Within r2SCAN+rVV10 with HSE06 band edges, the Sn_S defect in 3R-MoS2 (at the 3a Wyckoff position, CN = 3 (Mo), d_avg = 2.40 Å, growth conditions most favourable for incorporation, Δμ(Sn) = 0 eV, Δμ(S) = -1.49 eV, zero = pure element) (remark: not converged with the cell's size; the defect may not keep this charge in a larger cell; not checked against measurements) is found to have an E_f(q = +2, EF = E_VBM) of 1.85 eV.